{"compound": "InGaZnO4 (amorphous)", "system": "O atom (bonded to 2 In and 2 Ga; to 2 In and 1 Ga without the defect; 3.98 Å from the defect) at interstitial H (charge -1; as a hydroxyl; nearest metals Ga at 2.4 Å, Zn at 2.6 Å, In at 2.8 Å, Ga at 3.1 Å and Zn at 3.3 Å)", "method": "LAK on r2SCAN geometries", "remark": "such values missed their lab check; a learned potential made the glass; metals trap two of the electrons, and in HSE06 such forms are almost never as stable as charge +1; includes a lasting rearrangement of the glass", "quadrupole coupling C_Q of ¹⁷O [MHz]": 2.96}